Crystal & System & Theory & Remark & Result \\
\hline
O(2×1)/W(110) with threefold-hollow adsorption at θ_O = 0.5 & surface W atom (bonded to O and 10 W, and to N of the adsorbate; 1.0 Å below the adsorbate-free surface's top heavy atom; one of 2 alike) beside the adsorbed product of the step Ti(NMe2)4 → Ti(NMe2)3* + NMe2*, adsorption density 0.88 nm⁻² & PBEsol ΔSCF on r2SCAN+rVV10 geometries & its lab check passed, but had no case like this; the product may have lower forms & binding energy of the W 4f7/2 photoemission line (zero at the Fermi level, calibrated using one measured line) 31.53 eV; W 4f7/2 relative binding energy (substrate line set to zero) 0.14 eV \\
amorphous In-Zn-O with In:Zn = 1:1 & Zn atom (neighbours O at 1.99, 2.01 and 2.03 Å; H at 1.66 Å; nearest metal Zn at 2.77 Å; 1.66 Å from the defect) at an O vacancy with one H 4.1 Å away (charge -1; as H on metal; the missing O was bonded to 2 In and 2 Zn; the metals nearest to the vacant site are Zn at 1.6 Å, In at 1.8 Å, In at 2.5 Å, In at 3.1 Å and Zn at 3.3 Å) & HSE06 ΔSCF on r2SCAN geometries & not checked against measurements; a learned potential made the glass; metals trap two of the electrons, and in HSE06 such forms are almost never as stable as charge +1; without the cell's charged background, about 0.2 eV higher per unit of positive charge & Zn 2p core-level shift (CLS) from the mean Zn binding energy in the pristine film 0.35 eV \\
amorphous In-Ga-O with In:Ga = 1:1 & O atom (bonded to 1 In and 2 Ga; 3.59 Å from the defect) at an O vacancy (charge +2; the missing O was bonded to 1 In and 2 Ga; nearest metals Ga at 2.2 Å, Ga at 2.3 Å, In at 2.5 Å, Ga at 2.8 Å and Ga at 3.6 Å) & r²SCAN & such values missed their lab check; a learned potential made the glass & ¹⁷O quadrupole coupling C_Q (eQV_zz/h) 5.07 MHz; electric-field-gradient (EFG) asymmetry η 0.38 \\
wurtzite AlN & Zn_Al-O_N pair, charge +1, spin 1/2, about Cs symmetry, nucleus: Al with 4 N at 1.87 to 1.91 Å, 1.91 Å from the atom with the most spin, mean of 2 alike & HSE06 & the isotropic part lacks core polarization & aluminum-27 A-tensor principal value closest to zero -20.3 MHz; aluminum-27 A-tensor principal value ranked second by magnitude -22.5 MHz; principal ²⁷Al hyperfine coupling of largest magnitude -23.0 MHz \\